LAK ΔSCF on r2SCAN geometries run on non-crystalline In2O3, non-defective cell, melt-quench realization 4 (remark: such values missed their lab check; a learned potential made the glass) finished: shift of the mean ΔBE (O 1s − In 3d) from its value in crystalline In2O3 = -0.11 eV